Crystal, System, Theory, Remark, Potential energy relative to the slab at rest and the projectile at infinity [eV]
"initially bare Si(100), with buckled dimers (p(2×2)), after adding 13.5 F per nm²", "one impact of a neutral 5 eV Cl atom, incident along the normal, aimed at a point 0.1 Å from the highest Si atom, on a line that passes 1.30 Å from F 0.8 Å above the top and 1.50 Å from F 0.6 Å above the top, slab at 0 K, at the moment of the greatest force on the projectile", r2SCAN+rVV10 on r2SCAN geometries, "not checked against measurements; one trajectory, not a mean", 1.35
amorphous SiO2 with 4.1 Si-CH3 per nm², "one impact of a neutral 25 eV Kr atom, incident along the normal, aimed at a point 0.1 Å from the highest Si atom, on a line that passes 1.28 Å from H 1.7 Å above the top and 1.40 Å from C 0.8 Å above the top, slab at 0 K, at the moment of the greatest force on the projectile", r2SCAN+rVV10 on r2SCAN geometries, "not checked against measurements; one trajectory, not a mean; a learned potential made the glass", 11.24
rearranged form of amorphous Si3N4 with F and NH, "one impact of a neutral 50 eV Ar atom, incident at 55° from the normal, on a line that passes 0.90 Å from H 0.7 Å above the top and 0.89 Å from N at the top, slab at 0 K, at the moment of the greatest force on the projectile", r2SCAN+rVV10 on r2SCAN geometries, "not checked against measurements; one trajectory, not a mean; a learned potential made the glass", 13.89
unterminated amorphous Al2O3, "one impact of a neutral 5 eV H atom, incidence along the surface normal, lateral distance 0.79 Å to the O atom 0.6 Å below the top and 0.88 Å to the Al atom 1.2 Å below the top, slab temperature 0 K, at peak projectile force", r2SCAN, "not checked against measurements; one trajectory, not a mean; a learned potential made the glass", 4.17
free-standing single-layer hexagonal BN, "one impact of a neutral 25 eV Cl atom, incident along the normal, on a line that passes 0.71 Å from B at the top and 0.73 Å from N at the top, slab at 0 K, at the moment of the greatest force on the projectile", PBEsol on r2SCAN geometries, "not checked against measurements; one trajectory, not a mean", 10.91
adsorbate-free Al(100), "one impact of a neutral 25 eV Ar atom, incident perpendicular to a 0 K slab, targeted 0.1 Å from the uppermost Al atom, undeflected path passing 0.10 Å from a top Al atom and 1.90 Å from one 2.1 Å below the top, at the instant of peak force on the projectile", RPBE on r2SCAN geometries, "not checked against measurements; one trajectory, not a mean", 11.61
(100) face of MgO with no adsorbed species, "one impact of a neutral 25 eV H atom, incident along the normal, on a line that passes 1.09 Å from O at the top and 1.11 Å from Mg at the top, slab at 0 K, at the moment of the greatest force on the projectile", r2SCAN+rVV10 on r2SCAN geometries, "not checked against measurements; one trajectory, not a mean", 16.82
"GaN(0001) with θ(Cl) = 3/4 ML, 1 ML being one per top Ga", "one impact of a neutral 25 eV Ar atom, incident along the surface normal, impact point 0.1 Å from the centre of the widest gap among the topmost atoms, path 0.89 Å from Ga at 0.1 Å below the top and 0.96 Å from N at 0.7 Å below the top, substrate at 0 K, snapshot at maximum force on the projectile", r2SCAN+rVV10 on r2SCAN geometries, "not checked against measurements; one trajectory, not a mean", 12.30
bare Mo(110), "one impact of a neutral 25 eV Kr atom, incident along the normal, aimed at a point 0.1 Å from the highest Mo atom, on a line that passes 0.10 Å from Mo at the top and 1.47 Å from Mo 2.1 Å below the top, slab at 0 K, at the moment of the greatest force on the projectile", PBEsol on r2SCAN geometries, "not checked against measurements; one trajectory, not a mean", 13.90
bare W(110), "one impact of a neutral 50 eV Ar atom, incident at 30° from the normal, on a line that passes 0.55 Å from W at the top and 0.63 Å from W 2.1 Å below the top, slab at 0 K, at the moment of the greatest force on the projectile", r2SCAN+rVV10 on r2SCAN geometries, "not checked against measurements; one trajectory, not a mean", 34.54
"initially bare Cu(111), after adding 9.1 Cl per nm²", "one impact of a neutral 15 eV Ar atom, incident along the normal, on a line that passes 0.84 Å from Cl 1.6 Å above the top and 0.17 Å from Cu 0.4 Å below the top, slab at 0 K, at the moment of the greatest force on the projectile", r2SCAN, "not checked against measurements; one trajectory, not a mean", 6.40
free-standing SLG, "one impact of a neutral 5 eV Cl atom, incident along the normal, aimed at a point 0.1 Å from the highest C atom, on a line that passes 0.10 Å from C at the top and 1.36 Å from C at the top, slab at 0 K, at the moment of the greatest force on the projectile", r2SCAN+rVV10 on r2SCAN geometries, "not checked against measurements; one trajectory, not a mean", 2.76